First-principles data

Os2Al3 (space group I4/mmm), stoichiometric crystal / r2SCAN + transition-state theory with r2SCAN vibrations (remark: this method missed its lab check on diffusion in compounds; a lower path may exist; uses lower magnetic states in which it wasn't relaxed) / activation energy for net-transport (non-tracer) diffusion of Os along the c axis at 300 °C 5.84 eV / log10 D_Os (cm²/s) at 100 °C, ∥ c, net transport, not tracer -80.4 / log10 D_Os (cm²/s) at 300 °C, ∥ c, net transport, not tracer -52.8 / log10 D_Os (cm²/s) at 400 °C, ∥ c, net transport, not tracer -45.2 / c-axis diffusion prefactor D0 for net mass transport of Os (non-tracer) 0.04 cm²/s / c-axis diffusion activation volume of Os for net transport, not tracer diffusion 1.12 atomic volumes